DFT results

Calculations on cubic YPdAgIn (#216) with DFT (r2SCAN) yield a free-carrier plasma energy without interband screening of 5.23 eV, a lowest-energy plasmon of 11.65 eV, a plasmonic FOM (−Re ε/Im ε) at 633 nm of 1.0, a percentage of solar radiation absorbed by an opaque slab of 37 %, a light transmittance τ_v of a 10 nm layer of 54 % and an average interband contribution to Im(ε) in the 800–2500 nm range of 31.
Calculations on tetragonal Pd₃Al₂ (#139) with DFT (r2SCAN) yield a free-carrier plasma energy without interband screening of 7.08 eV, a minimum Drude plasma frequency over polarization directions of 5.67 eV, a lowest-energy plasmon of 17.50 eV, a plasmonic FOM (−Re ε/Im ε) at 633 nm of 1.4, a percentage of solar radiation absorbed by an opaque slab of 28 % and a light transmittance τ_v of a 10 nm layer of 50 %.
Calculations on orthorhombic Ni₅PdP₂ (#71) with DFT (r2SCAN) yield a free-carrier plasma energy without interband screening of 3.18 eV, a minimum Drude plasma frequency over polarization directions of 2.78 eV, a lowest-energy plasmon of 19.31 eV, a plasmonic FOM (−Re ε/Im ε) at 633 nm of 0.01, a percentage of solar radiation absorbed by an opaque slab of 44 % and a light transmittance τ_v of a 10 nm layer of 26 %.
Calculations on monoclinic Y₄Pt₅Cu (#12) with DFT (r2SCAN) yield a free-carrier plasma energy without interband screening of 3.30 eV, a minimum Drude plasma frequency over polarization directions of 2.71 eV, a lowest-energy plasmon of 12.63 eV, a percentage of solar radiation absorbed by an opaque slab of 42 %, a light transmittance τ_v of a 10 nm layer of 29 % and a hyperbolic window width of 0.00 eV.
Calculations on monoclinic La₄CO₃ (#13) with DFT (r2SCAN) yield a free-carrier plasma energy without interband screening of 4.55 eV, a minimum Drude plasma frequency over polarization directions of 4.25 eV, a lowest-energy plasmon of 12.08 eV, a percentage of solar radiation absorbed by an opaque slab of 50 %, a light transmittance τ_v of a 10 nm layer of 67 % and a hyperbolic window width of 0.00 eV.
Calculations on orthorhombic SrCaZn₁₀ (#47) with DFT (r2SCAN) yield a free-carrier plasma energy without interband screening of 5.82 eV, a minimum Drude plasma frequency over polarization directions of 5.25 eV, a lowest-energy plasmon of 11.55 eV, a plasmonic FOM (−Re ε/Im ε) at 633 nm of 0.20, a percentage of solar radiation absorbed by an opaque slab of 32 % and a light transmittance τ_v of a 10 nm layer of 17 %.
With DFT (r2SCAN), we obtain for rhombohedral Mg₃Ag₄In (#166) a free-carrier plasma energy without interband screening of 7.74 eV, a minimum Drude plasma frequency over polarization directions of 7.47 eV, a lowest-energy plasmon of 8.76 eV, a plasmonic FOM (−Re ε/Im ε) at 633 nm of 0.32, a percentage of solar radiation absorbed by an opaque slab of 24 % and a light transmittance τ_v of a 10 nm layer of 16 %.
With DFT (r2SCAN), we obtain for tetragonal LaNi₂GeP (#129) a free-carrier plasma energy without interband screening of 4.42 eV, a minimum Drude plasma frequency over polarization directions of 3.86 eV, a lowest-energy plasmon of 15.91 eV, a percentage of solar radiation absorbed by an opaque slab of 47 %, a light transmittance τ_v of a 10 nm layer of 34 % and a hyperbolic window width of 0.00 eV.
With DFT (r2SCAN), we obtain for tetragonal Ca₂AgAu₃Al₄ (#115) a free-carrier plasma energy without interband screening of 5.18 eV, a minimum Drude plasma frequency over polarization directions of 3.15 eV, a lowest-energy plasmon of 8.60 eV, a plasmonic FOM (−Re ε/Im ε) at 633 nm of 1.0, a percentage of solar radiation absorbed by an opaque slab of 28 % and a light transmittance τ_v of a 10 nm layer of 34 %.
With DFT (r2SCAN), we obtain for tetragonal YPdAs₂ (#129) a free-carrier plasma energy without interband screening of 4.41 eV, a minimum Drude plasma frequency over polarization directions of 2.88 eV, a lowest-energy plasmon of 16.70 eV, a plasmonic FOM (−Re ε/Im ε) at 633 nm of 0.46, a percentage of solar radiation absorbed by an opaque slab of 36 % and a light transmittance τ_v of a 10 nm layer of 43 %.
With DFT (r2SCAN), we obtain for monoclinic Zr₈CO₃ (#12) a free-carrier plasma energy without interband screening of 2.74 eV, a minimum Drude plasma frequency over polarization directions of 2.29 eV, a lowest-energy plasmon of 16.56 eV, a percentage of solar radiation absorbed by an opaque slab of 49 %, a light transmittance τ_v of a 10 nm layer of 29 % and a hyperbolic window width of 0.00 eV.
Calculations on Zn(NH3)2Cl (C2/c) with r2SCAN+rVV10 yield a free-carrier plasma energy without interband screening of 1.52 eV, a minimum Drude plasma frequency over polarization directions of 0.05 eV, a lowest-energy plasmon of 1.72 eV, an interband transition threshold of 4.98 eV, a spectral width of the transmission window above the plasmon of 3.26 eV and a percentage of solar radiation absorbed by an opaque slab of 81 %.